Computed values

At the HSEsol level, an In3Al2N4As(11-20) slab [R3m] (3.5-Å-thick slab) shows a theoretical VBM–CBM gap of 2.46 eV.